DFT results

clean Mo(110), reaction Mo(NMe2)4 → Mo(NMe2)3* + NMe2* (Mo(NMe2)4 = tetrakis(dimethylamido)molybdenum), slab cell with a surface area of 1.12 nm² by optB88-vdW//r²SCAN+rVV10 (remark: r2SCAN+rVV10 missed its lab check on barriers; a higher saddle may lie on the way; other bonds change too) → transition-state energy (relative to the separated reactants) -3.83 eV
a-Al2O3 with a surface OH coverage of 7.2 per nm², reaction O-H* + Mo(MeCp)(CO)2(NO) → O-Mo(CO)2(NO)* + MeCpH (Mo(MeCp)(CO)2(NO) = dicarbonyl(methylcyclopentadienyl)(nitrosyl)molybdenum) at a full inhibitor layer of aniline (bound by aniline + OH* → C6H6N* + H2O; 4.5 per nm²), slab cell with a surface area of 1.11 nm² by optB88-vdW//r²SCAN+rVV10 (remark: not checked against measurements; from a constrained structure, not a true saddle; one patch of a glass that a learned potential made; the slab has a lower form) → transition-state energy (relative to the separated reactants) 6.98 eV, activation barrier (from the adsorbed state) 7.74 eV, shift of the transition-state energy by the inhibitor (inhibited less uninhibited surface, each at its best site) 6.99 eV
amorphous SiO2 with 4.1 OH per nm², reaction OH* + pyrrole → NC4H4* + H2O, 1.45 nm² cell by rev-vdW-DF2//r²SCAN+rVV10 (remark: r2SCAN+rVV10 missed its lab check on barriers; an approximate top, which may be no true saddle; one patch of a glass that a learned potential made; the slab has a lower form) → transition-state energy (relative to the separated reactants) 0.81 eV
clean Ru(0001), reaction Hf(NEtMe)4 → Hf(NEtMe)3* + NEtMe* (Hf(NEtMe)4 = tetrakis(ethylmethylamido)hafnium) at a full inhibitor layer of butylphosphonic acid (bound by BuPO3H2 → PC4H10O3* + ½ H2; 5.7 per nm²), less one molecule per cell,, slab cell with a surface area of 1.57 nm² by rev-vdW-DF2//r²SCAN+rVV10 (remark: not checked against measurements; a surface atom is drawn up, over an unknown barrier; from a constrained structure, not a true saddle; the reference layer relaxed to a lower form) → transition-state energy (relative to the separated reactants) 6.32 eV, activation barrier (from the adsorbed state) 6.93 eV, shift of the transition-state energy by the inhibitor (inhibited less uninhibited surface, each at its best site) 8.64 eV
clean Cu(111), reaction [CH3O3S]* + HfCp(NMe2)3 → NMe2* + [CH3O3S]Hf(C5H5)(NMe2)2 (HfCp(NMe2)3 = (cyclopentadienyl)tris(dimethylamido)hafnium) at a full inhibitor layer of methanesulfonic acid (bound by MeSO3H → CH3SO3* + ½ H2; 5.4 per nm²), slab cell with a surface area of 1.48 nm² by optB88-vdW//r²SCAN+rVV10 (remark: not checked against measurements; a surface atom is drawn up, over an unknown barrier; an inhibitor lifts off the surface, over an unknown barrier; from a constrained structure, not a true saddle; the reference layer relaxed to a lower form) → transition-state energy (relative to the separated reactants) 0.86 eV, activation barrier (from the adsorbed state) 1.80 eV
amorphous Si3N4 with 4.3×10¹⁴ cm⁻² NH2 and 4.3×10¹⁴ cm⁻² NH, reaction Ru(PhEt)(Et-chd) → Ru(PhEt)* + Et-chd (Ru(PhEt)(Et-chd) = (1-ethyl-1,4-cyclohexadiene)(ethylbenzene)ruthenium) at a full inhibitor layer of butanal (bound by butanal → C4H8O*; 0.9 per nm²), slab cell with a surface area of 1.16 nm² by HSE06-D3(BJ)//r²SCAN+rVV10 (remark: not checked against measurements; from a constrained structure, not a true saddle; its edge-sharing tetrahedra may be unusually reactive; one patch of a glass that a learned potential made; the slab has a lower form) → transition-state energy (relative to the separated reactants) 0.68 eV, activation barrier (from the adsorbed state) 1.85 eV, shift of the transition-state energy by the inhibitor (inhibited less uninhibited surface, each at its best site) -0.14 eV
TiN(111), with a full layer of O in the places of the next N, and H on one O in three, reaction O-H* + Ru(EtCp)2 → O-Ru(EtCp)* + EtCpH (Ru(EtCp)2 = bis(ethylcyclopentadienyl)ruthenium) at a full inhibitor layer of trimethoxy(propyl)silane (bound by Si(nPr)(OMe)3 + H* → SiC5H13O2* + CH4O; 1.8 per nm²), 1.62 nm² cell by rev-vdW-DF2//r²SCAN+rVV10 (remark: not checked against measurements; an unconfirmed saddle) → transition-state energy (relative to the separated reactants) 2.14 eV, activation barrier (from the adsorbed state) 2.83 eV, shift of the transition-state energy by the inhibitor (inhibited less uninhibited surface, each at its best site) 1.09 eV
a-HfO2 with a surface OH coverage of 6.7 per nm², reaction [C6H6N]* + MoCl5 → Cl* + [C6H6N]MoCl4 at a full inhibitor layer of aniline (bound by aniline + OH* → C6H6N* + H2O; 4.2 per nm²), slab cell with a surface area of 1.19 nm² by r²SCAN+rVV10 (remark: not checked against measurements; from a constrained structure, not a true saddle; one patch of a glass that a learned potential made) → transition-state energy (relative to the separated reactants) 0.04 eV